KNi2Se2 in I4/mmm
functional: revTPSS
formation energy: -0.48 eV per atom

barium oxide Ba₃O₂ in I4₁md, #109
functional: r²SCAN
formation energy: -2.15 eV per atom

scandium rhodium germanide Sc₂Rh₃Ge₅ in C2/c, #15
functional: r²SCAN
formation energy: -0.68 eV per atom

Rh₈Ir intermetallic in I4/mmm, #139
functional: r²SCAN
formation energy: -0.01 eV per atom